Task: estimate the r2SCAN+rVV10 result for the reaction O-H* + O-TiI3* → (O)2TiI2* + HI (later ligand exchange; following O-H* + TiI4 → O-TiI3* + HI; the grafted Ti is bonded to one O and one OH of the surface) on amorphous SiO2 with 4.1 OH per nm² (1.45 nm² cell) (remark: this method missed its lab check on barriers; one patch of a glass that a learned potential made).
Answer: energy barrier 0.48 eV and reverse activation energy from the adsorbed products 0.30 eV